DFT results

When tetragonal ordered In0.8Ga0.2N (space group I-4m2) is calculated with PET-OMAD-S+D3(BJ) (machine-learned potential), the bulk modulus is 145 GPa.
We ran vdW-DF3-opt2 on cubic NbRuFeIn (space group F-43m) and found that its bulk modulus is 214 GPa.
When trigonal Cd5ZnSe3Te3 (space group P3m1) is calculated with PET-MAD-S 1.6 (machine-learned potential), the bulk modulus is 43 GPa.
We ran DFT-PBEsol on cubic CrPt12 (space group Im-3) (remark: not the ground state) and found that its bulk modulus is 264 GPa.
We ran DFT-r2SCAN on monoclinic Sr2AgSn (space group P21/m) and found that its bulk modulus is 32 GPa.
When tetragonal CoAg7 (space group I4/mmm) is calculated with DFT-r2SCAN, the bulk modulus is 108 GPa.
When hexagonal Al2O3 (space group P63/mmc) is calculated with DFT-r2SCAN, the bulk modulus is 238 GPa. Measurements on Al2O3 (trigonal, R-3c) find a bulk modulus of 253 GPa.
We ran DFT-PBEsol on hexagonal CaPdP (space group P63/mmc) and found that its bulk modulus is 89 GPa.
When tetragonal ScPtAg2 (space group P4/mmm) is calculated with SevenNet-0 (machine-learned potential), the bulk modulus is 108 GPa.
When orthorhombic PbZn2O3 (space group Immm) is calculated with SevenNet-0 (machine-learned potential), the bulk modulus is 124 GPa.
We ran MACE-MPA-0 (machine-learned potential) on rhombohedral V4Nb (space group R-3m) and found that its bulk modulus is 159 GPa.
We ran MACE-MPA-0 (machine-learned potential) on tetragonal MnCu4S5 (space group I-4) and found that its bulk modulus is 71 GPa.
We ran PET-OMat-S (machine-learned potential) on Cu2CdGeS2Te2 (space group Ama2) and found that its bulk modulus is 52 GPa.
We ran DFT-PBEsol on orthorhombic Pb2MgSbBi (space group Cmc21) and found that its bulk modulus is 33 GPa.
We ran MACE-MPA-0 (machine-learned potential) on tetragonal Ni4In3 (space group I4/mmm) (remark: doubtful: it relaxed to a cell whose proportions differ from the given one's by over 8%) and found that its bulk modulus is 99 GPa.
We ran EAM (force field) on CoPt5 (space group C2/m) and found that its bulk modulus is 283 GPa.
We ran PET-OMAD-S (machine-learned potential) on tetragonal CuAsN2 (space group I-42d) and found that its bulk modulus is 161 GPa.
When tetragonal Lu2NBi (space group P4/nmm) is calculated with DFT-PBEsol, the bulk modulus is 82 GPa.
We ran PET-OMAD-S+D3(BJ) (machine-learned potential) on triclinic C8H12O4 (space group P-1) and found that its bulk modulus is 17 GPa.
We ran PET-OMAD-S (machine-learned potential) on rhombohedral ordered In0.25Ga0.75N (space group R3m) (keeping the InAl3N4 lattice) and found that its bulk modulus is 210 GPa.
We ran DFT-PBEsol on Ba3Au2P4 (space group C2/m) and found that its bulk modulus is 67 GPa.
When trigonal CuAlF6 (space group P3) is calculated with SevenNet-l3i5 (machine-learned potential), the bulk modulus is 37 GPa.
We ran PET-MAD-S 1.6 (machine-learned potential) on monoclinic Ir4In3Sn3 (space group P2/m) and found that its bulk modulus is 133 GPa.
We ran DFT-HSE06 on orthorhombic SrAgAs (space group Immm) and found that its bulk modulus is 49 GPa.